Computed values

LAK gives the Ca-Pt-Cd compound Ca2Pt2Cd [Immm] (remark: not checked against measurements) a Sharvin conductance per unit area through the (001) plane of 0.360 ×10¹⁵ S/m², a Sharvin conductance per unit area through the (100) plane of 0.563 ×10¹⁵ S/m², a Sharvin conductance per unit area through the (010) plane of 0.537 ×10¹⁵ S/m², a Sharvin conductance per unit area through the (110) plane of 0.569 ×10¹⁵ S/m², a Sharvin conductance per unit area through the (101) plane of 0.559 ×10¹⁵ S/m² and a Sharvin conductance per unit area through the (011) plane of 0.500 ×10¹⁵ S/m².